First-principles data

## diamond-cubic Ge (Fd-3m), S on Ge's site next to interstitial H, at the measured lattice, charge +1, C3v symmetry, local vibrational mode: the 2nd highest of 3, a bend or wag of H across its bond to Ge, 2-fold degenerate
r²SCAN results
remark: the cell may be too small
fractional contribution of the defect's hydrogen atom to the kinetic energy of the mode: 0.97

## (1̄11)-oriented monoclinic ZrO₂ after surface hydroxylation (4.5 × 10¹⁴ OH/cm² in bridging sites), Br atom (in Br3Zr; bonded to Zr) of the adsorbed product of the step O-H* + ZrBr4 → O-ZrBr3* + HBr, coverage 0.75 per nm²
r2SCAN+rVV10 results
remark: the product may have lower forms
Br-Zr bond distance: 2.57 Å
height h above the top non-H atom of the adsorbate-free slab: 2.5 Å

## Si(110), with one H on each top Si atom, reaction Si-H* + Si2Cl6 → Si-Si(SiCl3)Cl2* + HCl (ligand exchange on a hydrogen-ended surface; SiCl3 = trichlorosilyl), 1.25 nm² cell
transition-state theory on RPBE//r2SCAN+rVV10 results
remark: not checked against measurements
log10 of the gas-surface reaction rate per available site (s⁻¹) at a reactant partial pressure of 1 Torr and 100 °C: -44.7
log10 of the gas-surface reaction rate per available site (s⁻¹) at a reactant partial pressure of 1 Torr and 200 °C: -35.2
log10 of the gas-surface reaction rate per available site (s⁻¹) at a reactant partial pressure of 1 Torr and 300 °C: -28.9
log10 of the gas-surface reaction rate per available site (s⁻¹) at a reactant partial pressure of 1 Torr and 400 °C: -24.5

## substrate-free Hf₀.₅Zr₀.₅O₂ film 5 cation layers thick, cut parallel to the (1̄11) plane of the monoclinic P21/c crystal, Hf and Zr in alternate planes, at -3% biaxial strain, bare
LDA on r2SCAN+rVV10 geometries results
remark: not checked against measurements
absolute vacuum-level difference between the two surfaces: 0.11 eV

## ordered AlSb₀.₅As₀.₅ (P4̄m2), Pd-for-Al substitution (Pd_{Al}), an ordered alloy
HSE06 results
q_max (stable charge states): 1 e

## β-gallium oxide (C2/m), interstitial Si atom (Siᵢ), charge +4
r²SCAN results
remark: rough, as a distortion around the defect is nearly unstable
on-site spring constant k_min of silicon in the most compliant direction: 38.8 eV/Å²
on-site force constant of Si along the intermediate principal axis: 41.3 eV/Å²
Si self-force constant along the stiffest principal axis: 48.2 eV/Å²

## amorphous In-Ga-Zn oxide (In:Ga:Zn = 1:2:1), O atom (bonded to 1 In and 2 Ga at 1.86 to 2.25 Å), defect-free, quenched sample 7
r²SCAN results
remark: such values missed their lab check; a learned potential made the glass
C_Q(¹⁷O): 5.66 MHz
EFG tensor asymmetry: 0.51

## monoclinic HfO2 (P21/c), Sc on Hf's site next to Zr on Hf's site, charge -1
r²SCAN results
net Bader charge of one oxygen atom located 0.6 Å from the centre of the defect: -1.29 e
net Bader charge of one oxygen atom located 2.3 Å from the centre of the defect: -1.29 e
net Bader charge of one oxygen atom located 2.4 Å from the centre of the defect: -1.36 e
net Bader charge of one oxygen atom located 2.5 Å from the centre of the defect: -1.29 e
Bader charge of one O atom 2.9 Å from the defect center (lower value of the 2 types at that distance): -1.36 e
Bader charge on a single O atom at 2.9 Å from the defect centre, the higher of 2 distinct values there: -1.30 e

## bare (100)-oriented copper surface, surface Cu atom (bonded to H and 8 Cu, and to Cl of the adsorbate; 0.1 Å above the adsorbate-free surface's top heavy atom) beside reacted HCl (split into Cl (on Cu) and H (on Cu)), coverage 0.99 per nm²
PBEsol ΔSCF on r2SCAN+rVV10 geometries results
remark: other products may be lower
Cu 2p3/2 core-level binding energy (CLBE, Fermi-level reference, aligned to one measured peak): 932.69 eV
Cu 2p3/2 BE shift from the substrate signal: -0.12 eV

## IGZO (P2/m), W-for-Ga substitution (W_{Ga}), Ga and Zn ordered in rows, charge +1, spin 1, about Cs symmetry, nucleus: Ga with 5 O at 1.86 to 2.17 Å, 3.36 Å from the atom with the most spin, mean of 2 alike
PBEsol on HSE06 geometries results
remark: the sign means little, as η is near 1
nuclear quadrupole coupling constant (NQCC) of gallium-69: -14.4 MHz

## rutile SnO₂(110) fluorinated to a coverage of 9.3 F atoms/nm², ligand transfer F* + SiHCl(CH3)2 → Cl* + SiHF(CH3)2, which hands Cl to a top Sn atom (originally bonded to 5 O and 1 F), 1.29 nm² cell
transition-state theory on r2SCAN+rVV10 results
remark: this method missed its lab check on barriers; a lower path may exist; sensitive to the slab's thickness
base-10 logarithm of the forward rate per unoccupied site in s⁻¹, from the gas at 1 Torr, 150 °C: -7.6
base-10 logarithm of the forward rate per unoccupied site in s⁻¹, from the gas at 1 Torr, 250 °C: -6.1
base-10 logarithm of the forward rate per unoccupied site in s⁻¹, from the gas at 1 Torr, 350 °C: -5.0
log10 of the rate constant (s⁻¹) from the adsorbed state at 150 °C: -1.3
log10 of the rate constant (s⁻¹) from the adsorbed state at 250 °C: 1.2
log10 of the rate constant (s⁻¹) from the adsorbed state at 350 °C: 2.9

## one Si atom on free-standing monolayer 1H-WS2 with one S vacancy in the upper face, where it lands from above
r2SCAN+rVV10 results
perpendicular height above the median plane of the sheet: 1.64 Å
Bader charge on Si: 0.19 e
site-projected magnetic moment of Si inside its PAW sphere: 0.34 μB
smallest separation between the guest silicon and any tungsten atom of the host sheet: 2.46 Å
largest atomic shift in the 2D host lattice: 0.16 Å
M_tot (spin): 2 μB

## the reaction CCHCH2CCCHCHC* → CCH2CHC* + CCHCHC* on Rh(211) precovered with 5.6 O per nm², 1.07 nm² cell
RPBE//rev-vdW-DF2 results
remark: the surface itself rearranges; the layer rearranges into a higher form than its reference, and a lower one may exist; the barrier may be too high, as the path starts above the reactants' lowest state; the saddle has no imaginary mode on a rigid slab; the search may have missed a lower arrangement of the layer
ETS − EIS, with the adsorbed reactant as initial state: 1.48 eV

## a-InZnO (In:Zn = 1:1), O atom (bonded to 4 In at 2.12 to 2.45 Å), defect-free, quenched sample 5
HSE06 on r2SCAN geometries results
remark: such values missed their lab check; a learned potential made the glass
C_Q(¹⁷O): -1.68 MHz

## (V_O + 2H) defect near the interface of HfO₂/SiO₂ with Si₀.₇₅Ge₀.₂₅(001) strained to the Si lattice, 1.3 Å into the amorphous SiO2 from interface 1, the upper (001) face of Si0.75Ge0.25 against SiO2
HSE06 results
remark: one site in one model; one charge is only metastable; this method missed its lab check
ε(+2/0) − E_VBM, Si₀.₇₅Ge₀.₂₅: -1.10 eV

## c-indium oxide, Br-for-O substitution (Br_{O}), charge +2, spin 1/2, about C1 symmetry, nucleus: Br with 1 O at 2.36 Å and 4 In at 2.48 to 2.97 Å, part of the defect, 2.36 Å from the atom with the most spin
PBEsol on HSE06 geometries results
remark: the isotropic part lacks core polarization
a_iso for bromine-79: 293 MHz
anisotropic ⁷⁹Br hyperfine constant b (A∥ = a + 2b): 219 MHz